We ran vdW-DF2 on CdZn3O4 (Cm, monoclinic) and found that its electron effective mass m* is 0.10 m_e.
When GaAl7As4Sb4 (Cm, monoclinic) (+3% (100) biaxial strain) is calculated with optB88-vdW, the electron effective mass m* is 0.09 m_e.
When Ba3Pb3Nb4S16 (C2/m, monoclinic) is calculated with DFT (PBE), the electron effective mass m* is 0.91 m_e.
When CaZn3O4 (Amm2, orthorhombic) is calculated with RPBE, the electron effective mass m* is 0.23 m_e.
When BiSbS3 (C2, monoclinic) is calculated with DFT (PBEsol), the electron effective mass m* is 0.29 m_e.
In the lab, GaP (F-43m) shows an electron mass of 0.25 m_e (n-type, cyclotron mass, B along [100], pulsed-field cyclotron resonance). We ran DFT (PBE) on wurtzite GaP (P63mc, hexagonal) (-1.5% equibiaxial strain in (0001), other strain components zero) and found that its electron effective mass m* is 0.33 m_e.
We ran r2SCAN meta-GGA on Al3As2Sb (P3m1, trigonal) and found that its electron effective mass m* is 0.33 m_e.
We ran r2SCAN meta-GGA on CaReH9 (P63/mmc, hexagonal) and found that its electron effective mass m* is 1.49 m_e.
We ran DFT (PBE) on YSc5In2N8 (R3m, rhombohedral) and found that its electron effective mass m* is 0.46 m_e.
We ran GFN1-xTB (tight binding) on h-BN and found that its electron effective mass m* is 0.71 m_e.
We ran DFT (PBE) on CdCoTe2 (P-4m2, tetragonal) (remark: doubtful) and found that its electron effective mass m* is 1.59 m_e.
When SnSi3O8 (P-4m2, tetragonal) is calculated with DFT (PBEsol), the electron effective mass m* is 0.75 m_e.
We ran DFT (PBEsol) on Cs2LiBiBr6 (Fm-3m, cubic) (-1% [111] uniaxial strain) (remark: doubtful) and found that its electron effective mass m* is 0.48 m_e.
We ran DFT (PBEsol) on PbMgSeTe (P3m1, trigonal) (at 1.5 GPa) and found that its electron effective mass m* is 0.39 m_e.
When BaPb2As2O8 (P1, triclinic) (-2% (010) biaxial strain) is calculated with DFT (PBEsol), the electron effective mass m* is 0.51 m_e.
When HfGeZrTiO8 (I-4, tetragonal) (+0.8% (001) biaxial strain) is calculated with DFT (PBEsol), the electron effective mass m* is 2.41 m_e.
When γ-Li2BeSiO4 (-1.5% (001) biaxial strain) is calculated with DFT (PBEsol), the electron effective mass m* is 0.57 m_e.
We ran RPBE on Ba2LiScO4 (P4/mmm) (+1% biaxial strain in the (001) plane) and found that its electron effective mass m* is 0.53 m_e.
When ScGaO3 (C2/m, monoclinic) ([001]–[010] shear strain: +2.25%) is calculated with DFT (PBEsol), the electron effective mass m* is 0.43 m_e.
When cubic HfO2 is calculated with WC, the electron effective mass m* is 0.80 m_e.
We ran DFT (PBEsol) on HfSiO4 (P21, monoclinic) (-3% (001) biaxial strain) and found that its electron effective mass m* is 0.65 m_e.
When GeO2 (P6322, hexagonal) is calculated with DFT-LDA, the electron effective mass m* is 0.55 m_e.
We ran DFT-LDA on InBAl2As4 (Pm, monoclinic) (-2.4% strain along [100], no Poisson relaxation) (remark: doubtful) and found that its electron effective mass m* is 0.39 m_e.
We ran PW91 on HfZr3O8 (P-4m2, tetragonal) (+0.8% (001) biaxial strain) and found that its electron effective mass m* is 0.85 m_e.